Calculated properties

According to r2SCAN meta-GGA, Ir<sub>3</sub>Mn [Pm-3m] has a bulk modulus of 287 GPa. According to r2SCAN meta-GGA, CaHfLa<sub>2</sub>O<sub>6</sub> [P2<sub>1</sub>/c] has a bulk modulus of 142 GPa. According to r2SCAN meta-GGA, Ba<sub>2</sub>Co<sub>5</sub>P<sub>4</sub> [C2/m] has a bulk modulus of 90 GPa. At the r2SCAN meta-GGA level, ordered Ba<sub>0.75</sub>Sr<sub>0.25</sub>F<sub>2</sub> [I4/mmm] shows a bulk modulus of 64 GPa. According to r2SCAN+rVV10, Nb<sub>3</sub>Se<sub>8</sub>V [R-3m] has a bulk modulus of 38 GPa. At the r2SCAN+U level, BaCrF<sub>7</sub>Mg [P2<sub>1</sub>/c] shows a bulk modulus of 64 GPa. According to r2SCAN meta-GGA, Ga<sub>4</sub>La<sub>9</sub> [I4/m] has a bulk modulus of 40 GPa. According to r2SCAN meta-GGA, CrHfMn [Imma] has a bulk modulus of 96 GPa. According to r2SCAN meta-GGA, Ge<sub>2</sub>Pd<sub>7</sub>Zr [I4/mmm] has a bulk modulus of 166 GPa. At the r2SCAN meta-GGA level, MoCoPt6 [C2/m] shows a bulk modulus of 261 GPa. At the r2SCAN meta-GGA level, Sc2MnInC [P4/mmm] shows a bulk modulus of 104 GPa. According to r2SCAN meta-GGA, Sc5Zn4Ga [P4/mmm] has a bulk modulus of 83 GPa.